transition-state theory on HSE06-D3(BJ)//r2SCAN+rVV10 with a CCSD(T) cluster correction predicts that the etch step (*O)2SiF2 + H2O(g) → (*O)SiF2(OH) + *OH (H2O breaking the Si-O back bond) on amorphous SiO2 with a surface F coverage of 4.1 nm⁻² (at the Si that starts bonded to F at 1.56, F at 1.58, O at 1.60 and O at 1.61 Å, whose 1.61 Å bond breaks, 1.45 nm² cell) (remark: r2SCAN+rVV10 missed its lab check on barriers; one patch of a glass that a learned potential made; one site of one small amorphous model; the surface is metastable, as it has a lower form) has a log10 of the rate of crossing the barrier in s⁻¹ (from the gas at 1 Torr, per free site, 25 °C) of -15.0, a log10 of the rate of crossing the barrier in s⁻¹ (from the gas at 1 Torr, per free site, 250 °C) of -7.6, a log10 of the rate of crossing the barrier in s⁻¹ (from the gas at 1 Torr, per free site, 600 °C) of -3.5, a log10 of the rate constant of crossing the barrier in s⁻¹ (from the adsorbed state, 25 °C) of -9.3 and a log10 of the rate constant of crossing the barrier in s⁻¹ (from the adsorbed state, 250 °C) of -0.4.
transition-state theory on r2SCAN+rVV10 predicts that the etch step H(g) → H (on its neighbour Si), with none of the surface's bonds parted (the first reaction of H• near the Si-Si back bond of (*Si)3SiCl) on Si(111) whose top-layer Si atoms each carry one Cl (1.15 nm² cell) (remark: this method missed its lab check on barriers; another bond may react more easily; semilocal DFT tends to lower or remove radicals' barriers; the saddle may be that of another motion) has a log10 of the rate of crossing the barrier in s⁻¹ (from the gas at 1 Torr, per free site, 25 °C) of 2.3, a log10 of the rate of crossing the barrier in s⁻¹ (from the gas at 1 Torr, per free site, 250 °C) of 3.5 and a log10 of the rate of crossing the barrier in s⁻¹ (from the gas at 1 Torr, per free site, 600 °C) of 4.2.